Simulation summary

Formula, Symmetry, System, Theory, Remark, Result, experiment
YNiP2, I-4m2, "(100) surface, 9.4 Å film", DFT-HSE06, -, work function Φ 4.0 eV, -
tetragonal NbMo2(110), "I4/mmm, #139", 9.0-Å-thick slab, BLYP, -, work function Φ 3.6 eV, -
Sn4Sb3Te, Cmmm, "neutral Sb interstitial, 32-atom cell", r2SCAN+rVV10, -, electronic density of states near the Fermi level (within about 0.4 eV) 0.409 states/eV per atom, -
hexagonal close-packed Sn(11-20), -, 11.8-Å-thick slab, vdW-DF2, doubtful: it includes the strain energy of another functional's geometry, surface formation energy 0.3 J/m², "Sn (I41/amd): mean surface energy 0.685 J/m² (solid-vapour, at the melting point)"
PtNi6, R-3m, "(11-20) surface, 3.8 Å film", DFT-PBEsol, -, electronic density of states near the Fermi level (within about 0.2 eV) 1.753 states/eV per atom; DOS spin polarization near E_F -74.40 %; largest atomic spin magnetic moment 0.875 μB, -
NaLi2Sb, Fm-3m, "(110) surface, 12.0 Å film", r2SCAN+rVV10, doubtful: it includes the strain energy of another functional's geometry, surface formation energy 0.6 J/m², -
tetragonal Hf2ZrAgN, "P4/mmm, #123", "neutral Ag vacancy, supercell size: 30 atoms", vdW-DF2, -, electronic density of states near the Fermi level (within about 0.4 eV) 0.784 states/eV per atom, -
NaCl-type DySe, -, -, DFT-PBEsol, -, atomic volume 24 Å³ per atom, -